Computed values

DFT-r2SCAN gives Am2PoO2 (space group I4/mmm, tetragonal) a formation energy of -2.64 eV/atom.

DFT-r2SCAN gives Al8ZnNi6 (space group R-3, rhombohedral) a formation energy of -0.58 eV/atom.